Calculated properties

a learned potential, on a structure that the potential relaxed and DFT didn't run on SnRhFe2Ti2 (space group P-3m1, trigonal) finished: volume of the MLFF-optimized structure without DFT optimization = 14.10 A^3/atom, MLIP formation energy (MLIP-relaxed structure, no DFT relaxation) = -0.409 eV/atom, energy relative to competing phases from a machine-learning potential, on a geometry optimized with the potential but not with DFT = 36 meV atom⁻¹
r2SCAN+rVV10 run on Tc2OBr2Cl4 (space group C2/m, monoclinic) finished: maximum atomic magnetic moment μ_max = 1.29 μ_B, μ0M = 0.00 T, energetic preference for ferromagnetism over the lowest-lying alternative ordering = -174 meV per magnetic atom
r2SCAN run on Mo2BaO6 (space group C2/m, monoclinic) finished: total magnetic moment per atom = 0.00 μB/atom
r2SCAN+U run on MnRhZrO5 (space group P21/c) finished: mean atomic volume = 10.8 A^3/atom
r2SCAN run on BaCu3O4 (space group Cmmm), (001) surface (remark: may be polar) finished: surface energy σ = 0.84 J m⁻²
PBEsol run on Mo4CoS8 (space group P3m1, trigonal) finished: ρ = 5.33 g cm⁻³, energy relative to competing phases = 37 meV atom⁻¹, density of states at the Fermi energy = 0.22 per eV per atom
PBEsol+DMFT at 600 K with a fixed double counting, paramagnetic run on AlPdMn (space group P63/mmc, hexagonal), double counting: fixed, kelvin: 600 finished: energy gap from paramagnetic DMFT = 0.0 eV, maximum persistent local moment μ_loc (one Cartesian component, paramagnetic DMFT) = 3.70 μ_B, largest instantaneous local magnetic moment along one axis from DMFT = 3.78 μ_B
PBEsol run on BeMn3Nb2(11-23) surface (space group R-3m, rhombohedral), non-spin-polarized finished: surface energy σ = 3.16 J m⁻²
r2SCAN run on Fe9Hf2Ge4Si2 (space group R-3m, rhombohedral) finished: bulk modulus B = 155 GPa
r2SCAN+rVV10 run on SbSiTe4 (space group P-1, triclinic) finished: ΔEf = -0.08 eV/atom
r2SCAN run on Mo6AlNiMg3N12 (space group P312, trigonal) finished: mean atomic volume = 9.8 A^3/atom
r2SCAN+rVV10 run on AuBaF6 (space group C2/m, monoclinic) finished: ΔEf = -2.34 eV/atom